Simulation summary

Q: What does r2SCAN with HSE06 band edges give for interstitial Mn in K3MnCrO8 [R3m] (in equilibrium with the phases into which the crystal would decompose) (remark: further charges may be stable)?
A: The ΔH<sub>f</sub> (E<sub>F</sub> = E<sub>VBM</sub> + E<sub>g</sub>/2) is 2.98 eV.

Q: What does HSE06 give for a La<sub>3</sub>InS<sub>6</sub>(010) slab [P2<sub>1</sub>2<sub>1</sub>2] (terminated by a half layer of In over S, from the bulk band edges)?
A: The conduction band minimum below the vacuum level is 4.79 eV.

Task: estimate the r2SCAN+U result for a CaWF<sub>5</sub>(11-2) slab [C2/c] (terminated by 2 F over F, from the bulk band edges).
Answer: conduction band minimum below the vacuum level 2.34 eV

Q: What does r²SCAN give for an Ag<sub>2</sub>Mg<sub>2</sub>SeO<sub>6</sub>(001) slab [C2/m] (terminated by a half layer of Ag over 3 O)?
A: The outward relaxation of surface Ag atoms relative to the slab center is -0.51 Å.

Q: What does HSE06 give for a holmium atom occupying a calcium lattice site in Ca<sub>3</sub>SiO [Imma] (Wyckoff position 4e at (0, 0.25, 0.04)) (remark: 4f levels left out)?
A: The (+/0) donor level above the valence band is 0.59 eV and the (+/0) donor level below the conduction band is 0.00 eV.

Q: What does r2SCAN+rVV10 give for an excess electron self-trapped as a small polaron in NaSmSe<sub>2</sub> [R-3m] (remark: no self-trapped carrier was found)?
A: The polaron self-trapping energy is 0.00 eV.

Task: estimate the r2SCAN with HSE06 band edges result for a vacant silicon site in TiSi<sub>2</sub>O<sub>6</sub> [C2/c].
Answer: no. of unpaired electrons for defect charge +2 0.00, no. of unpaired electrons for defect charge +1 1, no. of unpaired electrons for defect charge 0 0.00, no. of unpaired electrons for defect charge -1 1, no. of unpaired electrons for defect charge -2 0.00 and no. of unpaired electrons for defect charge -3 1

Task: estimate the r2SCAN+rVV10 result for AgMo<sub>6</sub>Te<sub>6</sub> [C2/m].
Answer: Mo–Mo nearest-neighbor distance 2.63 Å, d<sub>NN</sub>(Mo–Te) 2.79 Å and d<sub>NN</sub>(Ag–Te) 2.88 Å

Task: estimate the HSE06 result for an Ag<sub>3</sub>TaTe<sub>2</sub>Se<sub>2</sub>(110) slab [Cmm2] (terminated by a half layer of Ag over Te, from the bulk band edges).
Answer: conduction band minimum below the vacuum level 2.65 eV

Task: estimate the HSE06 result for the (001) surface of Cd2SnSiAs4 [I-4] (ending in half a plane of CdSn over 2 As, from the bulk band edges).
Answer: conduction band minimum below the vacuum level 4.01 eV

Q: What does r²SCAN give for P on Ge's site next to interstitial H in diamond-cubic Ge [Fd-3m] (remark: at or just beyond a band edge in HSE06)?
A: The (2+/0) transition level above the valence band is -0.24 eV.

Q: What does r2SCAN+rVV10 give for a SrPd<sub>2</sub>Bi<sub>2</sub>(001) slab [P4/nmm] (terminated by a half layer of Sr over Bi and, on the other side, terminated by a half layer of Sr over Pd)?
A: The average surface formation energy is 1.04 J m-2 and the isotropic part of the mean tensile surface stress is 0.0 N/m.

Task: estimate the HSE06 result for a vacant nitrogen site complexed with a phosphorus atom occupying a silicon lattice site in β-Si<sub>3</sub>N<sub>4</sub> (remark: P_Si–v_N can rearrange into a lower defect; shallow levels aren't counted).
Answer: highest stable charge state 2 e and lowest stable charge state -3 e

Task: estimate the DD-RSH-CAM result for a tin-on-zinc antisite in inverse spinel Zn<sub>2</sub>SnO<sub>4</sub> [Imma] (Wyck. 4c, x/a = 0.25, y/b = 0.25, z/c = 0.25) (remark: further charges may be stable).
Answer: (2+/+) double donor level above the valence band 4.20 eV, (2+/+) double donor level below the conduction band 0.11 eV, (+/0) donor level above the valence band 4.28 eV and (+/0) donor level below the conduction band 0.03 eV

Q: What does r²SCAN give for a dilute solid solution of tin in ordered W<sub>0.875</sub>Mo<sub>0.125</sub> [Im-3m] (remark: it replaces W)?
A: The heat of solution ΔH<sub>sol</sub> at the solubility limit is 1.55 eV, the change in volume on solute incorporation is 3.5 Å³ per solute atom and the E<sub>bind</sub> of the solute with its most strongly bound neighboring vacancy is 0.79 eV.

Task: estimate the r2SCAN with HSE06 band edges result for Rh on Sb's site in Sr2RhSbO6 [P21/c] (remark: further charges may be stable).
Answer: (-/2-) double acceptor level above the valence band 1.80 eV and (-/2-) double acceptor level below the conduction band 0.23 eV

Q: What does HSE06 give for a disordered solid solution of La<sub>2</sub>Cu<sub>0.25</sub>Pd<sub>0.75</sub>O<sub>4</sub> [I4/mmm]?
A: The theoretical VBM–CBM gap is 1.56 eV.

Task: estimate the r²SCAN result for a M'-type DyTaO<sub>4</sub>(001) slab (terminated by O over O and DyTa).
Answer: surface formation energy 1.29 J m-2

Q: What does r²SCAN give for an Y<sub>3</sub>AlO<sub>6</sub>(010) slab [Cmc2<sub>1</sub>] (terminated by 2 O over O)?
A: The outward relaxation of surface O atoms relative to the slab center is -0.39 Å.

Task: estimate the r²SCAN result for a ScRuPdGa(100) slab [F-43m] (terminated by a half layer of RuPd over ScGa).
Answer: surface formation energy 1.96 J m-2

Task: estimate the r2SCAN+rVV10 with HSE06 band edges result for Sn on Cu's site in Cu2CdSnTe4 [I-42m] (remark: further charges may be stable).
Answer: (2+/+) double donor level above the valence band 0.03 eV, (2+/+) double donor level below the conduction band 0.67 eV, (+/0) donor level above the valence band 0.69 eV and (+/0) donor level below the conduction band 0.02 eV

Q: What does r²SCAN give for a neutral vacant phosphorus site in filled skutterudite LaFe<sub>4</sub>P<sub>12</sub> (at the P-rich extreme)?
A: The defect formation energy without geometry optimisation is 3.24 eV and the net magnetic moment change Δμ is 0.0 μ_B.

Q: What does r2SCAN with HSE06 band edges give for a tantalum atom occupying a tungsten lattice site in beta-WO<sub>3</sub> [Pbcn]?
A: The no. of unpaired electrons for defect charge +2 is 1, the no. of unpaired electrons for defect charge +1 is 0.00 and the no. of unpaired electrons for defect charge -1 is 0.00.

Q: What does r2SCAN with HSE06 band edges give for a carbon atom occupying an oxygen lattice site in AgSO<sub>3</sub>F [P2<sub>1</sub>] (Wyckoff position 2a at (0.49, 0.76, 0.25), chemical potentials most favourable to the defect)?
A: The ΔH<sub>f</sub> (E<sub>F</sub> = E<sub>VBM</sub> + E<sub>g</sub>/2) is 5.21 eV.